Calculated properties

- InGaZnO₄ in the amorphous phase, In atom (neighbours O at 2.05, 2.12, 2.14, 2.28 and 2.36 Å; H at 1.99 Å; nearest metal Zn at 2.94 Å; 1.99 Å from the defect) at an O vacancy holding one H (charge 0; as H on metal; the missing O was bonded to 3 In and 1 Zn; nearest metals Zn at 1.8 Å, In at 2.2 Å, In at 2.4 Å, In at 2.4 Å and Ga at 3.7 Å): LAK on r2SCAN geometries (remark: a learned potential made the glass; it may ionize in a larger cell; this form is never the stable one in HSE06) net s spin on the atom (in its PAW sphere) 0.020 electrons, net p spin on the atom (in its PAW sphere) 0.020 electrons, net d spin on the atom (in its PAW sphere) 0.005 electrons